Computed values

Ag-In compound Ag3In in I4/mmm, +1.6% [001] uniaxial strain | mBEEF | density of states within about 0.2 eV of the Fermi level: 0.290 states/eV per atom | mean Fermi velocity: 12.76 10⁵ m/s | energy relative to the unstrained cell: 0.622 meV/atom | uniaxial stress, positive in tension: 0.510 GPa
CdHg3S4 (cadmium mercury sulfide) in I-42m | r2SCANh | calculated smallest direct gap: 0.728 eV
La3Au3Al4Ga2 in Cm, +3.6% shear strain between [001] and [010] | DFT-r2SCAN | mean distance to the nearest neighbour: 2.731 Å | shortest distance from Al to its first shell of neighbours: 2.570 Å | longest distance from Al to its first shell of neighbours: 2.901 Å
Fe2WCSn in P4/mmm, ε_biax = -1% in the (001) plane | DFT (LDA) (remark: doubtful) | magnetocrystalline anisotropy (positive for an easy axis): -0.011 meV/atom | magnetocrystalline anisotropy per volume (positive for an easy axis): -0.145 MJ/m³ | orbital moment of the most magnetic element: 0.059 μB | energy relative to the unstrained cell: 3.273 meV/atom | mean in-plane stress, positive in tension: -3.713 GPa
CdZn3S3Se in Pmm2 | DFT-r2SCAN | volume: 21.7 Å³/atom
Sc5CuSe6S2 in R3m | DFT-HSE06 | volume: 23.6 Å³/atom
Cs2SnF4I2 in I4/mmm | DFT-HSE06 | calculated smallest direct gap: 4.138 eV
Cu5Ni3 in Cmmm | SevenNet-0 (machine-learned potential) | lowest optical phonon at the zone centre (negative if imaginary): 87.68 cm⁻¹